DFT results

crystal  space group  case  method  remark  defect formation enthalpy ΔHf [eV]
CaMg₁₄Hf  P4/mmm  neutral magnesium vacancy (site 2 of 5), 32-atom host supercell, chemical potentials taken from the elemental phases  DFT (PBEsol)  -  0.84
Ba₂YB₂O₆Cl  P2₁/m  neutral oxygen vacancy (site 3 of 4), 48-atom host supercell, chemical potentials taken from the elemental phases  DFT (PBEsol)  -  6.38
Cu₂Cr₃AsS₈  R3̄m  neutral arsenic-on-chromium antisite defect, 28-atom host supercell, chemical potentials taken from the elemental phases  DFT (r2SCAN)  -  2.59
TaMo₃S₇Se  P3m1  neutral selenium vacancy, 48-atom host supercell, chemical potentials taken from the elemental phases  r²SCAN+rVV10  doubtful: it includes the strain energy of another functional's geometry  2.87
Ag2AuGaF6  C2/m  neutral O interstitial, 30-atom cell, from the pure elements  r²SCAN+D3(BJ)  -  1.73
Au₁₄CuIn  Amm2  neutral gold vacancy (site 4 of 7), 32-atom host supercell, chemical potentials taken from the elemental phases  SG4  -  0.61
Ga₇As₂Sb₅  Cm  neutral antimony vacancy (site 1 of 5), 42-atom host supercell, chemical potentials taken from the elemental phases  DFT (PBEsol)  doubtful: a label or description may not fit the structure that was computed  2.35
TiMo₃Se₃Te₅  P1  neutral titanium-on-molybdenum antisite defect (next to 1 Se and 5 Te), 24-atom host supercell, chemical potentials taken from the elemental phases  r²SCAN+rVV10  -  -0.57
Cd₄Al₆O₁₂Te  I4̄3m  neutral cadmium self-interstitial, 46-atom host supercell, chemical potentials taken from the elemental phases  MACE-MPA-0 (machine-learned potential)  -  2.39
BaPtGa₃  I4mm  neutral gallium-on-platinum antisite defect, 25-atom host supercell, chemical potentials taken from the elemental phases  DFT-LDA  doubtful: it includes the strain energy of another functional's geometry  0.74
ZrTi2NiSi4  Pm  neutral Ni vacancy, 32-atom cell, from the pure elements  DFT-LDA  doubtful: it includes the strain energy of another functional's geometry  1.32
BaPdGa6  P4/mmm  neutral Pd-on-Ga antisite (next to 3 Ga and 2 Pd), 32-atom cell, from the pure elements  DFT (r2SCAN)  -  0.09